First-principles data

Calculations on the reaction Hf(MeCp)2Me(OMe) → Hf(MeCp)2(OMe)* + Me* (Hf(MeCp)2Me(OMe) = methoxo(methyl)bis(methylcyclopentadienyl)hafnium) at a full inhibitor layer of acetic acid (bound by AcOH → C2H3O2* + ½ H2; 6.7 per nm²) on bare Cu(111) (1.48 nm² cell) with r2SCAN+rVV10 (remark: not checked against measurements; a product has no bond to the surface, and might desorb; the inhibitors move aside, over an unknown barrier) yield a reaction energy (from the separated reactants to the adsorbed products) of 0.79 eV.
Calculations on the reaction Si2H6* → SiH3SiH2* + H* on Si-terminated tetragonal MoSi2(112) precovered with 4.0 N(CH3)2 per nm² (periodic surface cell of 1.24 square nanometres) with rev-vdW-DF2 (remark: not checked against measurements) yield a reaction energy (each species adsorbed separately) of -0.42 eV.
Calculations on the reaction [C2H2N3]* + Ru(EtCp)2 → EtCp* + [C2H2N3]Ru(EtCp) (Ru(EtCp)2 = bis(ethylcyclopentadienyl)ruthenium) at a full inhibitor layer of 1,2,4-triazole (bound by triazole + OH* → C2H2N3* + H2O; 3.4 per nm²), less one molecule per cell, on amorphous SiO2 with 4.1 OH per nm² (1.45 nm² cell) with r2SCAN+rVV10 (remark: not checked against measurements; one patch of a glass that a learned potential made; the slab has a lower form) yield a reaction energy (from the separated reactants to the separated products) of 2.63 eV.
With r2SCAN+rVV10, we obtain for the reaction Si-H* + SiH3(NSi2H6) → Si-SiH3* + disilazane on H-terminated Si(100)-(2×1), one H per surface dimer atom (1.18 nm² periodic slab model) (remark: not checked against measurements) a reaction energy (from the separated reactants to the adsorbed products) of -0.04 eV, a reaction energy (from the separated reactants to the separated products) of 0.24 eV and a desorption energy of the gaseous product of 0.28 eV.
With rev-vdW-DF2, we obtain for the reaction SiC* → C* + Si* on Rh(211) (remark: not checked against measurements) a reaction energy (each species adsorbed separately) of -1.00 eV.
Calculations on the reaction cyclo[CCH(O)CHCHCHCH]* + O* → cyclo[CCCH(O)CHCHCH]* + OH* on Ru(10-11) with RPBE//rev-vdW-DF2 (remark: not checked against measurements) yield a reaction energy (each species adsorbed separately) of 0.60 eV.
Calculations on the Langmuir–Hinshelwood step Al(CH₃)₃F* + MoOF₃* → Al(CH₃)₂F* + MoO(CH₃)F₃* on Mo(110) with rev-vdW-DF2 (remark: this method puts whole depositions too far uphill; a pose with a barely broken bond is lower) yield a reaction energy (each species adsorbed separately) of -0.39 eV.
With HSE06-D3(BJ)//r2SCAN+rVV10, we obtain for the reaction N-H* + MoCp2H2 → N-MoH(C5H5)2* + H2 (MoCp2H2 = bis(cyclopentadienyl)dihydridomolybdenum) at a full inhibitor layer of acetylacetone (enol) (bound by Hacac + NH2* → C5H7O2* + NH3; 3.4 per nm²), less one molecule per cell, on non-crystalline Si₃N₄ with 4.3 surface NH₂ and 4.3 surface NH per square nanometer (1.16 nm² periodic slab model) (remark: not checked against measurements; its edge-sharing tetrahedra may be unusually reactive; one patch of a glass that a learned potential made; the slab has a lower form) a reaction energy (from the separated reactants to the adsorbed products) of 1.55 eV.
With PBE0-D3(BJ) on r2SCAN+rVV10 geometries, we obtain for the reaction Si-N + H2 → Si-H + H-N of one molecule with one Si-N bond in amorphous Si₅₂N₅₆H₁₆ (a model of Si-rich SiN:H at 13 at.% H concentration) (at one 1.79 Å bond picked as typical, with the attacked Si bonded to 1 H, 2 N and 1 Si, and the leaving N to 3 Si at angles of 108° and 115° to the bond) (remark: the same calculation in r2SCAN+rVV10 missed its lab check on reaction energies; the glass is a bond-switching model) a reaction energy (from the free gas and the empty glass, negative if favourable) of 0.88 eV.
Calculations on the reaction O-H* + Ru(C6H6)(chd) → O-Ru(chd)(C6H6·H)* (Ru(C6H6)(chd) = (benzene)(1,3-cyclohexadiene)ruthenium) on Cu₂O(100) with bridging OH at an areal density of 5.6/nm², standing in for copper's native oxide (1.43 nm² periodic slab model) with r2SCAN+rVV10 (remark: not checked against measurements) yield a reaction energy (from the separated reactants to the adsorbed products) of 0.14 eV.
With optB88-vdW//rev-vdW-DF2, we obtain for the reaction IrF6* + SiCl3* → IrF5* + SiCl3F* on Si-terminated IrSi(011) (axes b < a < c) (remark: this method puts whole depositions too far uphill) a reaction energy (each species adsorbed separately) of -1.23 eV.
Calculations on the reaction CH2C(CH2)NH2* → CH2C(CH2)NH* + H* on Ni-terminated δ-Ni2Si(100) (axes b < a < c) with optB88-vdW//rev-vdW-DF2 (remark: not checked against measurements) yield a reaction energy (each species adsorbed separately) of 0.54 eV.
Calculations on the reaction Al(CH3CH(CH2)CH3)(Cp)* → Al(CH3CH(CH2)CH3)* + (Cp)* on Al-terminated Al3Ti(110) with RPBE//rev-vdW-DF2 (remark: this method puts whole depositions too far uphill) yield a reaction energy (each species adsorbed separately) of -0.27 eV.
With r2SCAN+rVV10//rev-vdW-DF2, we obtain for the elementary step SiH₄(ads) + F(ads) → SiH₃(ads) + HF(ads) on the Si-terminated (101̄2) surface of TaSi₂ (remark: not checked against measurements) a reaction energy (each species adsorbed separately) of 0.96 eV.
Calculations on the reaction O-H* + PH3 → O-PH2* + H2 on a-Al₂O₃ (7.2 OH/nm²) (1.11 nm² periodic slab model) with ωB97M-V//r2SCAN+rVV10 (remark: not checked against measurements; one patch of a glass that a learned potential made; other bonds change too; the slab has a lower form) yield a reaction energy (from the separated reactants to the adsorbed products) of -0.18 eV, a reaction energy (from the separated reactants to the separated products) of -0.10 eV and a desorption energy of the gaseous product of 0.07 eV.
With r2SCAN+rVV10//rev-vdW-DF2, we obtain for the reaction RuF4* → RuF3* + F* on Al-terminated RuAl(100) precovered with 11.2 F per nm² (periodic surface cell of 1.07 square nanometres) (remark: this method puts whole depositions too far uphill; the surface itself rearranges; the layer rearranges into a higher form than its reference, and a lower one may exist) a reaction energy (each species adsorbed separately) of 0.90 eV.
Calculations on the reaction Co(tmeda)Cl* → Co(tmeda)* + Cl* on Co/Si-terminated CoSi(100) (tmeda: tetramethylethylenediamine) with rev-vdW-DF2 (remark: this method puts whole depositions too far uphill) yield a reaction energy (each species adsorbed separately) of 0.52 eV.
With rev-vdW-DF2//r2SCAN+rVV10, we obtain for the etch step HF(g) → F (on 1 Ga) + H (on 1 O) (HF splitting its H-F bond, starting over Ga and O) on bare β-Ga2O3(010) (1.37 nm² cell) (remark: not checked against measurements; the surface is metastable, as it has a lower form) a reaction energy (from the separated reactants to the product) of -1.94 eV and an energy of the same dissociation (from the separated reactants to its lowest product found, which may be bonded otherwise than in the equation) of -2.17 eV.
Calculations on the reaction AlH(CH₃)₂F* + TaF₄* → Al(CH₃)₂F* + TaHF₄* on the Al-terminated Al₃Ta(110) surface with rev-vdW-DF2 (remark: this method puts whole depositions too far uphill) yield a reaction energy (each species adsorbed separately) of -0.07 eV.
Calculations on the reaction Ga (adatom) + Ge (top layer) → Ga (top layer) + Ge (adatom) (an adatom's exchange into the top layer) on clean Si(001)-(2×1) capped with a single atomic layer of Ge (2.36 nm² simulation cell) with RPBE//r2SCAN+rVV10 (remark: not checked against measurements) yield a reaction energy of 0.34 eV.
With rev-vdW-DF2//r2SCAN+rVV10, we obtain for the reaction C4H7O* + H2O → butanal + OH* at a full inhibitor layer of butanal (bound by butanal → C4H7O* + ½ H2; 4.0 per nm²) on W(110) (clean surface) (1.48 nm² periodic slab model) (remark: r2SCAN+rVV10 missed its lab check on layers' densities and losses; other bonds change too) a reaction energy (from the separated reactants to the separated products) of 0.95 eV and a desorption energy of the gaseous product of 1.20 eV.
With r2SCAN+rVV10//rev-vdW-DF2, we obtain for the reaction Al(EtCp)(CH3)2* → Al(CH3)2* + (EtCp)* on Al/Ni-terminated NiAl(110) (remark: this method puts whole depositions too far uphill) a reaction energy (each species adsorbed separately) of -0.30 eV.
Calculations on MoH_ads → Mo_ads + H_ads on Mo₅Si₃(110), Si-terminated with RPBE//rev-vdW-DF2 (remark: this method puts whole depositions too far uphill) yield a reaction energy (each species adsorbed separately) of 0.04 eV.
Calculations on HCN(ads) → CN(ads) + H(ads) on CoAl(110) with mixed Al/Co termination with optB88-vdW//rev-vdW-DF2 (remark: not checked against measurements) yield a reaction energy (each species adsorbed separately) of -0.02 eV.
Calculations on loss of one H atom from adsorbed CH₂CHCH to the surface, forming CHCHCH* and H*, on Si-terminated CoSi₂(111) with rev-vdW-DF2 (remark: not checked against measurements) yield a reaction energy (each species adsorbed separately) of 0.10 eV.
With RPBE//rev-vdW-DF2, we obtain for the surface step RuH₂(PF₃)₃(ads) → RuH₂(PF₃)₂(ads) + PF₃(ads) on CsCl-structured RuSi(110) with mixed Ru/Si termination (remark: this method puts whole depositions too far uphill) a reaction energy (each species adsorbed separately) of -0.42 eV.
With r2SCAN+rVV10//rev-vdW-DF2, we obtain for the reaction Ta((CH3)3CN)(NH2)* → Ta((CH3)3CN)(NH)* + H* on N-terminated ε-TaN(10-11) (remark: this method puts whole depositions too far uphill) a reaction energy (each species adsorbed separately) of -0.69 eV.
With HSE06-D3(BJ)//r2SCAN+rVV10, we obtain for the reaction O-[C5H13O2Si]* + HfCl4 → O-HfCl3* + [C5H13O2Si]Cl* at a full inhibitor layer of trimethoxy(propyl)silane (bound by Si(nPr)(OMe)3 + H* → SiC5H13O2* + CH4O; 2.0 per nm²) on a-TiO₂ (4.1 OH/nm²) (1.46 nm² periodic slab model) (remark: not checked against measurements; one patch of a glass that a learned potential made) a reaction energy (from the separated reactants to the adsorbed products) of -0.86 eV.
With rev-vdW-DF2//r2SCAN+rVV10, we obtain for the reaction [C4H9O3P]H* + Hf(OtBu)4 → [C4H9O3P]Hf(OtBu)3* + tBuOH (Hf(OtBu)4 = tetrakis(tert-butoxo)hafnium) at a full inhibitor layer of butylphosphonic acid (bound by BuPO3H2 + OH* → PC4H10O3* + H2O; 3.3 per nm²), less one molecule per cell, on a-HfO₂ (6.7 OH/nm²) (1.19 nm² periodic slab model) (remark: not checked against measurements; one patch of a glass that a learned potential made; other bonds change too) a reaction energy (from the separated reactants to the adsorbed products) of -0.84 eV and a reaction energy (from the separated reactants to the separated products) of -0.10 eV.
Calculations on the reaction HI* → H* + I* on Al-terminated γ-TiAl(110) with optB88-vdW//rev-vdW-DF2 (remark: not checked against measurements) yield a reaction energy (each species adsorbed separately) of -1.74 eV.
Calculations on the reaction SiBr3Cl* → SiBr3* + Cl* on Si-terminated NbSi2(10-12) with RPBE//rev-vdW-DF2 (remark: not checked against measurements) yield a reaction energy (each species adsorbed separately) of -0.83 eV.
Calculations on the reaction Ti(CH3CH(CH3)O)4(NH2)* → Ti(CH3CH(CH3)O)4* + NH2* on N/Ti-terminated TiN(100) with RPBE//rev-vdW-DF2 (remark: this method puts whole depositions too far uphill) yield a reaction energy (each species adsorbed separately) of 0.42 eV.